Calculated properties

| crystal | symmetry | system | method | remark | result | experiment |
|---|---|---|---|---|---|---|
| tetragonal Zr-Ta-Al compound Zr4TaAl3 (101) surface | I4/mcm, #140 | - | DFT-PBEsol | - | E_vac − E_F 3.86 eV | - |
| TlY6S4 | Cmcm | - | DFT-r2SCAN | - | magnetic moment per atom 0.00 μB per atom | - |
| alpha-NbPd3 | - | - | DFT (LDA) | - | density ρ 11.70 g cm⁻³; energy relative to the most stable decomposition products -54 meV/atom; DOS at the Fermi level 0.46 per eV per atom | - |
| trigonal GeSb4Se7 | P-3m1, #164 | - | r²SCAN+rVV10 | - | K_0 38 GPa | - |
| tetragonal Sr16Y7AlTa8O48 | I4/m, #87 | - | DFT-r2SCAN | - | formation energy -3.44 eV/atom | - |
| rhombohedral ordered Zr1.5Ti0.5C | R3m, #160 | - | DFT-r2SCAN | - | formation energy -0.69 eV/atom | - |
| chalcopyrite silver indium selenide | - | - | the study of doping limits (r²SCAN, against HSE06's band edges) | - | n-type doping limit below the conduction band minimum -0.29 eV; VBM-referenced Fermi energy at the hole-doping limit -0.06 eV; higher of the two doping limits, each measured into the gap from its band edge -0.06 eV | - |
| cubic ordered Ga0.875Al0.125As | F-43m, #216 | - | HSE06 with spin-orbit coupling | - | computed electronic band gap 1.35 eV | - |
| hexagonal strontium hexaaluminate | P6_3/mmc, #194 | - | DFT-HSE06 | - | computed min. direct gap 6.55 eV | band gap 7.6 eV (magnetoplumbite, approximate) |
| monoclinic hafnium zirconium nitride (Hf5ZrN6) | C2/m, #12 | (010) face | DFT-r2SCAN | - | E_vac − E_F 2.15 eV | - |
| monoclinic GaTe | C2/m | neutral Ga vacancy, Ga-rich | r²SCAN+rVV10 | - | energy of formation 1.90 eV | - |
| orthorhombic Pd-Cu-Ga compound PdCu5Ga2 | Pbam, #55 | - | DFT-r2SCAN | - | K_0 155 GPa | - |
| hexagonal zinc titanium oxide (Zn2Ti3O8) | P6_3mc, #186 | - | DFT-HSE06 | or more | m_e* (HSE06, heaviest direction) 50 m₀ | - |
| tetragonal scandium tantalate | I4_1md, #109 | - | G0W0 with spin-orbit coupling | - | computed electronic band gap 5.16 eV | - |
| zinc-blende ZnS | F-43m | - | HSE06+D3 | - | computed min. direct gap 3.46 eV; density ρ 4.20 g cm⁻³; energy relative to the most stable decomposition products -541 meV/atom | band gap 3.54 eV (zincblende, 300 K, direct), density 4.088 g/cm³ (cubic, single crystal, 298 K) |
| monoclinic Ag4Ga3Sb(SO4)8 | C2/m, #12 | - | r²SCANh | - | density ρ 4.11 g cm⁻³; energy relative to the most stable decomposition products 23 meV/atom | - |
| α-CuV2O6 | P-1 | (011) surface | r²SCAN+U+rVV10 | - | surface energy 1.14 J m⁻² | - |
| CsHgSbSe3 | Cmc21 | - | HSEsol | - | magnetic moment per atom 0.00 μB per atom | - |
| monoclinic zirconium tin oxide (ZrSnO4) | P2/c, #13 | (010) face | r²SCAN+rVV10 | - | surface energy 1.66 J m⁻² | - |
| GdMnAl4 | Cmcm | - | DFT-r2SCAN | - | density ρ 4.87 g cm⁻³; energy relative to the most stable decomposition products 91 meV/atom; E_coh per atom 3.93 eV/atom; DOS at the Fermi level 0.43 per eV per atom | - |
| tetragonal Hf-Ru-Cu compound Hf4RuCu | P4/mmm, #123 | - | DFT-r2SCAN | - | magnetic moment per atom 0.00 μB per atom | - |
| Ba24NiMo7O48 | P1 | - | DFT-HSE06 | - | computed electronic band gap 1.92 eV | - |
| rhombohedral indium telluride (In7Te10) | R32, #155 | - | DFT-r2SCAN | - | density ρ 5.34 g cm⁻³; energy relative to the most stable decomposition products -4 meV/atom; E_coh per atom 2.78 eV/atom | - |
| rhombohedral Hf5CN4 | R-3m, #166 | - | DFT-r2SCAN | - | V/N 11.8 Å3/atom | - |
| Al2SiTe | C2/m | (001) surface | DFT-r2SCAN | - | ionization potential 4.14 eV | - |
| BiGaO4 | P2/c | - | DFT-HSE06 | - | computed electronic band gap 1.11 eV | - |
| rhombohedral calcium lanthanum telluride (Ca4LaTe5) | R-3m, #166 | - | r²SCAN+rVV10 | - | density ρ 4.83 g cm⁻³; energy relative to the most stable decomposition products 16 meV/atom; E_coh per atom 4.45 eV/atom; DOS at the Fermi level 0.18 per eV per atom | - |
| Pt2Mo-type MoNi2 | Immm | - | DFT-r2SCAN | - | V/N 12.0 Å3/atom | - |
| trigonal lithium gadolinium antimonide (Li3GdSb2) | P-3m1, #164 | - | DFT-r2SCAN | - | modulus of rigidity 36 GPa; Young modulus 85 GPa | - |
| monoclinic Ga7BN8 | Cm, #8 | - | DFT-HSE06 | - | formation energy -0.52 eV/atom | - |
| monoclinic mercury cadmium sulfide (Hg2CdS3) | Cc, #9 | - | the study of doping limits (r²SCAN+rVV10, against HSE06's band edges) | - | n-type doping limit below the conduction band minimum -0.71 eV; VBM-referenced Fermi energy at the hole-doping limit 0.17 eV; doping limit (lesser of n-type and p-type) -0.71 eV | - |
| monoclinic gallium chromium oxide (GaCrO3) | C2/c, #15 | - | DFT-r2SCAN | - | computed electronic band gap 2.70 eV | - |